otherwise clean GaSb(110) surface, reaction C2H5* + H* → C2H6(g) (recombinative desorption) at two bonded surface atoms (Ga-C2H5 and Sb-H), 1.58 nm² cell by r2SCAN+rVV10 → q_Bader of the reacting Sb atom at the TS -0.21 e, q_Bader of the reacting Ga atom at the TS 0.58 e, q_Bader of the reacting H atom at the TS -0.12 e, q_Bader of the reacting C atom at the TS -0.31 e